Simulation summary

When VP4O12 (C2/c) is calculated with r2SCAN+U shifted to the HSE06 gap, the refractive index n (λ → ∞) is 1.74, the high-frequency dielectric constant is 3.02, the optical constant n at 589 nm is 1.78, the long-wavelength Δn is 0.164, the optical birefringence at 589 nm is 0.211 and the V-number is 20.

When NaTlThCl6 (P-31c) is calculated with r2SCAN shifted to the HSE06 gap + SOC, the refractive index n (λ → ∞) is 1.73, the high-frequency dielectric constant is 2.98, the optical constant n at 589 nm is 1.76, the long-wavelength Δn is 0.008, the optical birefringence at 589 nm is 0.008 and the V-number is 34.

When Sr2PtTeO6 (C2/m) is calculated with r2SCAN shifted to the HSE06 gap, the refractive index n (λ → ∞) is 2.04, the high-frequency dielectric constant is 4.16, the optical constant n at 589 nm is 2.09, the long-wavelength Δn is 0.086, the optical birefringence at 589 nm is 0.101 and the V-number is 29.

When FrGd2CuS4 (Cmcm) is calculated with r2SCAN+rVV10 shifted to the HSE06 gap, the refractive index n (λ → ∞) is 2.43, the high-frequency dielectric constant is 5.90, the optical constant n at 589 nm is 2.61, the long-wavelength Δn is 0.129, the optical birefringence at 589 nm is 0.210 and the photon energy at which the direct absorption coefficient reaches 1 μm⁻¹ is 2.72 eV.

When Rb2CaPbF6 (Fm-3m) is calculated with r2SCAN shifted to the HSE06 gap, the refractive index n (λ → ∞) is 1.53, the high-frequency dielectric constant is 2.34, the optical constant n at 589 nm is 1.55, the V-number is 48, the photon energy at which the direct absorption coefficient reaches 1 μm⁻¹ is 6.32 eV and the calculated absorption onset relative to the band gap is 0.05 eV.

When ordered BaTe0.5S0.5 (R-3m) is calculated with r2SCAN+rVV10 shifted to the HSE06 gap, the refractive index n (λ → ∞) is 2.24, the high-frequency dielectric constant is 5.04, the optical constant n at 589 nm is 2.41, the long-wavelength Δn is 0.012, the optical birefringence at 589 nm is 0.003 and the photon energy at which the direct absorption coefficient reaches 1 μm⁻¹ is 2.70 eV.

We ran r2SCAN+rVV10 shifted to the HSE06 gap on Tl2SnCl2F2 (I4/mmm) and found that its refractive index n (λ → ∞) is 2.16, its high-frequency dielectric constant is 4.66, its optical constant n at 589 nm is 2.33, its long-wavelength Δn is 0.188, its optical birefringence at 589 nm is 0.223 and its photon energy at which the direct absorption coefficient reaches 1 μm⁻¹ is 2.67 eV.

We ran r2SCAN+rVV10 shifted to the HSE06 gap on C10H16Cl2N4O3 (P-1) and found that its refractive index n (λ → ∞) is 1.79, its high-frequency dielectric constant is 3.22, its optical constant n at 589 nm is 1.89, its long-wavelength Δn is 0.539, its optical birefringence at 589 nm is 0.707 and its photon energy at which the direct absorption coefficient reaches 1 μm⁻¹ is 3.49 eV.

When CaPuF6 (Fm-3m) is calculated with r2SCAN shifted to the HSE06 gap, the refractive index n (λ → ∞) is 1.38, the high-frequency dielectric constant is 1.91, the optical constant n at 589 nm is 1.39, the V-number is 78, the photon energy at which the direct absorption coefficient reaches 1 μm⁻¹ is 7.46 eV and the calculated absorption onset relative to the band gap is 3.39 eV.

When RbK2US4 (P2/m) is calculated with r2SCAN+rVV10 shifted to the HSE06 gap, the refractive index n (λ → ∞) is 2.09, the high-frequency dielectric constant is 4.36, the optical constant n at 589 nm is 2.22, the long-wavelength Δn is 0.229, the optical birefringence at 589 nm is 0.295 and the photon energy at which the direct absorption coefficient reaches 1 μm⁻¹ is 2.71 eV.

When C12H17N3O7 (P-1) is calculated with r2SCAN+rVV10 shifted to the HSE06 gap, the refractive index n (λ → ∞) is 1.77, the high-frequency dielectric constant is 3.14, the optical constant n at 589 nm is 1.86, the long-wavelength Δn is 0.532, the optical birefringence at 589 nm is 0.689 and the V-number is 9.1.

We ran r2SCAN shifted to the HSE06 gap on Cs3Pt2O4 (Cmcm) and found that its refractive index n (λ → ∞) is 2.60, its high-frequency dielectric constant is 6.77, its optical constant n at 589 nm is 1.44, its long-wavelength Δn is 1.401, its optical birefringence at 589 nm is 2.164 and its photon energy at which the direct absorption coefficient reaches 1 μm⁻¹ is 1.12 eV.

We ran r2SCAN+rVV10 shifted to the HSE06 gap on C18H16O4 (P-1) and found that its refractive index n (λ → ∞) is 1.77, its high-frequency dielectric constant is 3.13, its optical constant n at 589 nm is 1.83, its long-wavelength Δn is 0.326, its optical birefringence at 589 nm is 0.376 and its V-number is 17.

We ran r2SCAN shifted to the HSE06 gap on Na2AgAs (Cmcm) and found that its refractive index n (λ → ∞) is 3.10, its high-frequency dielectric constant is 9.63, its optical constant n at 589 nm is 3.48, its long-wavelength Δn is 0.770, its optical birefringence at 589 nm is 1.191 and its photon energy at which the direct absorption coefficient reaches 1 μm⁻¹ is 1.55 eV.

When Rb4AgCl6 (P4/mnc) is calculated with r2SCAN+rVV10 shifted to the HSE06 gap, the refractive index n (λ → ∞) is 1.81, the high-frequency dielectric constant is 3.28, the optical constant n at 589 nm is 2.15, the long-wavelength Δn is 0.057, the optical birefringence at 589 nm is 0.168 and the photon energy at which the direct absorption coefficient reaches 1 μm⁻¹ is 1.42 eV.

We ran r2SCAN shifted to the HSE06 gap on CsPdRu2O8 (C2/m) and found that its refractive index n (λ → ∞) is 3.45, its high-frequency dielectric constant is 11.9, its optical constant n at 589 nm is 2.30, its long-wavelength Δn is 1.180, its optical birefringence at 589 nm is 0.615 and its photon energy at which the direct absorption coefficient reaches 1 μm⁻¹ is 1.17 eV.

When K2Tl3InCl6 (C2/m) is calculated with r2SCAN+rVV10 shifted to the HSE06 gap, the refractive index n (λ → ∞) is 1.95, the high-frequency dielectric constant is 3.81, the optical constant n at 589 nm is 2.04, the long-wavelength Δn is 0.008, the optical birefringence at 589 nm is 0.014 and the V-number is 13.

We ran r2SCAN+rVV10 shifted to the HSE06 gap on Li2TlAg3Br6 (C2/m) and found that its refractive index n (λ → ∞) is 2.07, its high-frequency dielectric constant is 4.28, its optical constant n at 589 nm is 2.14, its long-wavelength Δn is 0.066, its optical birefringence at 589 nm is 0.081 and its V-number is 19.

When Ba7Cr(BO3)6 (P-1) is calculated with r2SCAN+U shifted to the HSE06 gap, the refractive index n (λ → ∞) is 1.85, the high-frequency dielectric constant is 3.44, the optical constant n at 589 nm is 2.03, the long-wavelength Δn is 0.159, the optical birefringence at 589 nm is 0.618 and the photon energy at which the direct absorption coefficient reaches 1 μm⁻¹ is 1.87 eV.

We ran r2SCAN+rVV10 shifted to the HSE06 gap on Rb2AgPSe4 (P-1) and found that its refractive index n (λ → ∞) is 2.23, its high-frequency dielectric constant is 4.98, its optical constant n at 589 nm is 2.40, its long-wavelength Δn is 0.076, its optical birefringence at 589 nm is 0.116 and its photon energy at which the direct absorption coefficient reaches 1 μm⁻¹ is 2.57 eV.

We ran r2SCAN+rVV10 shifted to the HSE06 gap on SbF4 (P2_1/c) and found that its refractive index n (λ → ∞) is 1.57, its high-frequency dielectric constant is 2.47, its optical constant n at 589 nm is 1.59, its long-wavelength Δn is 0.040, its optical birefringence at 589 nm is 0.046 and its V-number is 38.

When Sn5O(PO4)6 (R-3) is calculated with r2SCAN shifted to the HSE06 gap, the refractive index n (λ → ∞) is 1.59, the high-frequency dielectric constant is 2.54, the optical constant n at 589 nm is 1.61, the long-wavelength Δn is 0.000, the optical birefringence at 589 nm is 0.001 and the V-number is 53.

When Cs4PbMg3F12 (R-3m) is calculated with r2SCAN shifted to the HSE06 gap + SOC, the refractive index n (λ → ∞) is 1.54, the high-frequency dielectric constant is 2.37, the optical constant n at 589 nm is 1.55, the long-wavelength Δn is 0.002, the optical birefringence at 589 nm is 0.002 and the V-number is 59.

We ran r2SCAN+rVV10 shifted to the HSE06 gap on TiOCl3 (P2_1) and found that its refractive index n (λ → ∞) is 1.91, its high-frequency dielectric constant is 3.66, its optical constant n at 589 nm is 1.98, its long-wavelength Δn is 0.183, its optical birefringence at 589 nm is 0.203 and its V-number is 18.

When Fr2KVF6 (R-3m) is calculated with r2SCAN+U shifted to the HSE06 gap, the refractive index n (λ → ∞) is 1.54, the high-frequency dielectric constant is 2.38, the optical constant n at 589 nm is 1.55, the V-number is 81, the photon energy at which the direct absorption coefficient reaches 1 μm⁻¹ is 7.18 eV and the calculated absorption onset relative to the band gap is 3.49 eV.

We ran r2SCAN+rVV10 shifted to the HSE06 gap on Sb3AsTe6 (P2_1/m) and found that its refractive index n (λ → ∞) is 5.11, its high-frequency dielectric constant is 26.2, its optical constant n at 589 nm is 4.94, its long-wavelength Δn is 1.047, its optical birefringence at 589 nm is 1.033 and its photon energy at which the direct absorption coefficient reaches 1 μm⁻¹ is 0.55 eV.

We ran r2SCAN+U shifted to the HSE06 gap on CoSb(PO4)2 (P-1) and found that its refractive index n (λ → ∞) is 1.79, its high-frequency dielectric constant is 3.21, its optical constant n at 589 nm is 1.83, its long-wavelength Δn is 0.046, its optical birefringence at 589 nm is 0.050 and its V-number is 32.

We ran r2SCAN shifted to the HSE06 gap on Cd4GeS6 (Cc) and found that its refractive index n (λ → ∞) is 2.34, its high-frequency dielectric constant is 5.48, its optical constant n at 589 nm is 2.48, its long-wavelength Δn is 0.018, its optical birefringence at 589 nm is 0.020 and its photon energy at which the direct absorption coefficient reaches 1 μm⁻¹ is 2.61 eV.

When CsEuI2Cl (P4/mbm) is calculated with r2SCAN+rVV10 shifted to the HSE06 gap, the refractive index n (λ → ∞) is 1.73, the high-frequency dielectric constant is 2.99, the optical constant n at 589 nm is 1.77, the long-wavelength Δn is 0.035, the optical birefringence at 589 nm is 0.039 and the V-number is 24.

When C11H5AuCl2F5N (P-1) is calculated with r2SCAN+rVV10 shifted to the HSE06 gap, the refractive index n (λ → ∞) is 1.80, the high-frequency dielectric constant is 3.22, the optical constant n at 589 nm is 1.85, the long-wavelength Δn is 0.289, the optical birefringence at 589 nm is 0.326 and the V-number is 21.

When Mn2P2S7 (C2) is calculated with r2SCAN shifted to the HSE06 gap, the refractive index n (λ → ∞) is 2.30, the high-frequency dielectric constant is 5.29, the optical constant n at 589 nm is 2.41, the long-wavelength Δn is 0.062, the optical birefringence at 589 nm is 0.062 and the V-number is 15.

When AuAsF6 (F-43m) is calculated with r2SCAN shifted to the HSE06 gap + SOC, the refractive index n (λ → ∞) is 1.54, the high-frequency dielectric constant is 2.37, the optical constant n at 589 nm is 1.56, the photon energy at which the direct absorption coefficient reaches 1 μm⁻¹ is 3.20 eV, the calculated absorption onset relative to the band gap is 0.66 eV and the photon energy at which the direct absorption coefficient reaches 10 μm⁻¹ is 4.49 eV.